Calculated properties

C2 Ce1 Co1 (Amm2, no. 38)
functional: r2SCAN
formation energy: -0.32 eV per atom

Au2 Pt2 Re1 (P3̄m1, no. 164)
functional: r2SCAN
formation energy: -0.01 eV per atom